First-principles data

Q: What does PBEsol give for pyrite-type SiN$_{2}$ (-1.2% equibiaxial strain in (001)) (remark: doubtful)?
A: The hole mass (harmonic mean over directions) is 0.706 m_e.

Task: estimate the rMS-RPBEl result for CdIn$_{2}$SiO$_{6}$ [R3, No. 146] (+4.5% [0001] uniaxial strain, lateral dimensions fixed) (remark: doubtful).
Answer: hole mass (harmonic mean over directions) 2.406 m_e

Q: What does TM give for ZrTiGe$_{2}$O$_{8}$ [I$\bar{4}$, No. 82] (+2.4% biaxial (001) strain at constant perpendicular cell length)?
A: The hole mass (harmonic mean over directions) is 0.981 m_e.

Q: What does PBEsol give for ScSbLa$_{2}$O$_{6}$ [R3, No. 146] (remark: doubtful)?
A: The hole mass (harmonic mean over directions) is 5.389 m_e.

Task: estimate the rVV10 result for C$_{4}$Br$_{4}$S$_{3}$ [P$\bar{1}$, No. 2] (+1.5% equibiaxial strain in (010)) (remark: doubtful).
Answer: hole mass (harmonic mean over directions) 2.427 m_e

Q: What does PBEsol give for AgAlSiTe$_{4}$ [I$\bar{4}$, No. 82] (+1.6% [001] uniaxial strain)?
A: The hole mass (harmonic mean over directions) is 0.245 m_e, the energy relative to the unstrained cell is 0.734 meV/atom and the uniaxial stress, positive in tension is 0.514 GPa.

Q: What does vdW-DF-cx give for zinc molybdate [I4$_{1}$/a, No. 88]?
A: The hole mass (harmonic mean over directions) is 1.661 m_e, the elastic constant C11 is 94.95 GPa, the elastic constant C12 is 265.1 GPa, the elastic constant C13 is 84.06 GPa and the elastic constant C33 is 104.1 GPa.

Task: estimate the LDA result for α-krypton difluoride (remark: doubtful).
Answer: hole mass (harmonic mean over directions) 2.095 m_e

Task: estimate the LDA result for Sc$_{2}$CF$_{2}$ [R$\bar{3}$m, No. 166] (remark: doubtful).
Answer: hole mass (harmonic mean over directions) 0.999 m_e

Q: What does LDA give for C$_{7}$Cl$_{5}$N [Pc, No. 7] (remark: doubtful)?
A: The hole mass (harmonic mean over directions) is 3.144 m_e.

Task: estimate the AM05 result for LaScAl$_{2}$O$_{6}$ [P4/mmm, No. 123] (applied [100]–[001] shear of +2.25%).
Answer: hole mass (harmonic mean over directions) 0.768 m_e, energy relative to the unstrained cell 2.103 meV/atom and shear stress 2.976 GPa

Q: What does LAK give for SrSnZr$_{2}$O$_{6}$ [R3, No. 146] (under an applied pressure of 8 GPa) (remark: doubtful)?
A: The hole mass (harmonic mean over directions) is 3.324 m_e.